1. Ti4MoN5 [R-3m]: r2SCAN density of states within about 0.2 eV of the Fermi energy 0.409 states/eV per atom
2. CoNiAu2Sn4 [C2/m], -1.5% biaxial strain in the (001) plane: PBEsol density of states within about 0.2 eV of the Fermi energy 0.491 states/eV per atom, elastic strain energy 4.216 meV atom⁻¹, mean in-plane stress σ∥ (positive = tensile) -2.380 GPa
3. TiNi3Si3Ge [Pm]: vdW-DF-cx density of states within about 0.2 eV of the Fermi energy 0.567 states/eV per atom
4. Ti6GaSb [P-6m2], at 2.5 GPa: LDA (VWN) density of states within about 0.2 eV of the Fermi energy 1.017 states/eV per atom
5. LuAuGe [P6_3mc], +1% uniaxial strain along [0001]: PBEsol (remark: doubtful) density of states within about 0.2 eV of the Fermi energy 0.155 states/eV per atom
6. HfCrCN [P3m1]: PBEsol density of states within about 0.2 eV of the Fermi energy 0.404 states/eV per atom, ⟨vF⟩ 3.120 10⁵ m/s
7. TiMoB3 [Cmcm]: rSCAN density of states within about 0.2 eV of the Fermi energy 0.378 states/eV per atom
8. CoAuCuIn [F-43m], -3.6% biaxial strain in the (110) plane: LDA density of states within about 0.2 eV of the Fermi energy 0.650 states/eV per atom, ⟨vF⟩ 4.664 10⁵ m/s, spin polarisation of the electronic states near the Fermi level -13.58 %, largest single-site spin moment (m_max) 0.299 μB, elastic strain energy 38.93 meV atom⁻¹
9. Sr2TiCoO6 [P4/mmm], +3% uniaxial strain along [001]: LDA density of states within about 0.2 eV of the Fermi energy 0.494 states/eV per atom, spin polarisation of the electronic states near the Fermi level -88.94 %
10. 1T-titanium diselenide [P-3m1], at 1 GPa: MS2 density of states within about 0.2 eV of the Fermi energy 0.252 states/eV per atom, ⟨vF⟩ 4.198 10⁵ m/s
11. Pt3Cd3Ga2 [Pmm2]: WC density of states within about 0.2 eV of the Fermi energy 0.335 states/eV per atom
12. bcc barium: optB88-vdW density of states within about 0.2 eV of the Fermi energy 1.078 states/eV per atom, ⟨vF⟩ 3.592 10⁵ m/s, C11 8.52 GPa, C12 8.63 GPa, C44 10.10 GPa [lab value: C11 = 12.6 GPa (single crystal), C12 = 8 GPa (single crystal), C44 = 10 GPa (bcc)]
13. WReSe4 [P-6m2]: LDA density of states within about 0.2 eV of the Fermi energy 0.630 states/eV per atom, largest single-site spin moment (m_max) 0.000 μB
14. simple cubic bismuth: optB88-vdW density of states within about 0.2 eV of the Fermi energy 0.574 states/eV per atom, ⟨vF⟩ 16.42 10⁵ m/s
15. InNi3 [Cmmm], on the lattice of PdNi3: revTPSS density of states within about 0.2 eV of the Fermi energy 0.932 states/eV per atom, spin polarisation of the electronic states near the Fermi level -33.38 %, largest single-site spin moment (m_max) 0.332 μB
16. Mo2Al [I4/mmm], on the lattice of Cr2Al: WC density of states within about 0.2 eV of the Fermi energy 0.969 states/eV per atom, ⟨vF⟩ 3.232 10⁵ m/s
17. InB3N4 [P-6m2]: LDA (remark: doubtful) density of states within about 0.2 eV of the Fermi energy 0.128 states/eV per atom
18. In2AlN2Sb [P3m1]: r2SCAN+D3(BJ) density of states within about 0.2 eV of the Fermi energy 0.189 states/eV per atom
19. In4P3N [P-43m]: LDA (remark: doubtful) density of states within about 0.2 eV of the Fermi energy 0.036 states/eV per atom
20. HfSnS2Se2, 2D sheet, +0.8% biaxial strain in its plane: PW91 density of states within about 0.2 eV of the Fermi energy 0.117 states/eV per atom
21. CoNiSi4 [P4/mmm]: PBEsol density of states within about 0.2 eV of the Fermi energy 0.185 states/eV per atom
22. Al3Te2S [I4/mmm], at 3 GPa: PBEsol density of states within about 0.2 eV of the Fermi energy 0.394 states/eV per atom
23. Rb3Bi2 [C2/c]: r2SCAN density of states within about 0.2 eV of the Fermi energy 0.948 states/eV per atom
24. ZrTi3Si3Ge [Pm], +3.6% biaxial strain in the (001) plane, other dimensions held: PBE density of states within about 0.2 eV of the Fermi energy 0.423 states/eV per atom
25. PtNi3GeSi3 [Pm], +0.8% biaxial strain in the (001) plane: PBE density of states within about 0.2 eV of the Fermi energy 0.315 states/eV per atom, elastic strain energy 1.216 meV atom⁻¹, mean in-plane stress σ∥ (positive = tensile) 1.909 GPa
26. MoNbN2 [P-6m2], +1.6% uniaxial strain along [0001], other dimensions held: revPBE density of states within about 0.2 eV of the Fermi energy 0.510 states/eV per atom, ⟨vF⟩ 3.580 10⁵ m/s
27. Ti2Nb2CN3 [Pmmm], -1% biaxial strain in the (100) plane: PBEsol (remark: doubtful: the k-mesh, or the interpolation on it, may be too coarse) density of states within about 0.2 eV of the Fermi energy 0.394 states/eV per atom
28. Pd2Au3Ag2Si3 [P2/m]: PBE (remark: doubtful) density of states within about 0.2 eV of the Fermi energy 0.299 states/eV per atom
29. scandium nitride [Fm-3m], on the lattice of TiN: PBEsol density of states within about 0.2 eV of the Fermi energy 0.046 states/eV per atom, arithmetic mean of the Voigt and Reuss shear moduli 245.0 GPa, Young's modulus (Voigt–Reuss–Hill average) 615.5 GPa, C11 905.4 GPa, C12 178.5 GPa, C44 187.2 GPa
30. hcp ruthenium: LDA density of states within about 0.2 eV of the Fermi energy 0.791 states/eV per atom
31. Ta2VMoP4 [Pm], -1% uniaxial strain along [010]: PBE density of states within about 0.2 eV of the Fermi energy 0.387 states/eV per atom, elastic strain energy 0.983 meV atom⁻¹, uniaxial stress (+ tensile, − compressive) -1.985 GPa
32. Mn2SiGe [P2_1], +3.38% shear strain between [100] and [010]: PBE density of states within about 0.2 eV of the Fermi energy 0.709 states/eV per atom, spin polarisation of the electronic states near the Fermi level -39.78 %, largest single-site spin moment (m_max) 1.159 μB, elastic strain energy 5.499 meV atom⁻¹, shear stress σs 4.163 GPa